Formula & Symmetry & System & Theory & Calculated band gap [eV] \\
\hline
monoclinic InGaSe2I2 & Cm & (010) biaxial strain, ε = +0.75% & DFT (LDA) & 1.0 \\
monoclinic In3GaN4 & Pm & - & hybrid DFT (HSE06) & 1.1 \\
trigonal Sn2PtS3Se3 & P3m1 & +2.4% [0001] uniaxial strain, lateral dimensions fixed & HSE06+D3(BJ) & 0.9 \\
trigonal Ga2AlN2As & P3m1 & at 2 GPa & hybrid DFT (HSE06) & 0.0 \\
triclinic La3AuS6 & P-1 & (001) biaxial strain, ε = -3.6% & DFT (r2SCAN) & 0.8 \\
monoclinic HfZrTiS6 & Cm & - & HSE06+D3(BJ) & 1.0 \\
cubic TiRuIrGa & F-43m & - & hybrid DFT (HSE06) & 0.6 \\
orthorhombic Sn2Cd3SSe4 & Imm2 & - & hybrid DFT (HSE06) & 2.1 \\
tetragonal LaAu4 & I4/mmm & - & HSEsol & 0.0 \\
tetragonal GeSi5 & I-4m2 & -2% uniaxial strain parallel to [110] & hybrid DFT (HSE06) & 0.8 \\
orthorhombic chlorogermane & Cmc21 & at 4.5 GPa & HISS & 6.5 \\
trigonal Mo2RhS2Se4 & P3m1 & - & optB88-vdW & 0.0 \\
trigonal TiWVC3 & P3m1 & (10-10) biaxial strain, ε = +1% & hybrid DFT (HSE06) & 0.0 \\
CsRbLiInH6 & P3m1 & - & DFT (r2SCAN) & 2.1 \\
Sr4SbTe2Cl & I4/mmm & +1.2% biaxial strain in the (100) plane & hybrid DFT (HSE06) & 1.8 \\
La4C3 & I-43d & - & DFT (r2SCAN) & 0.4 \\